formula  symmetry  system  theory  shear modulus (Hill average) [GPa]  Young's modulus (Hill average) [GPa]  elastic constant C11 [GPa]  elastic constant C12 [GPa]  elastic constant C13 [GPa]
SrGaSiH  P3m1  +2.4% biaxial strain in the (0001) plane  PBEsol  42.14  97.28  131.5  23.53  20.85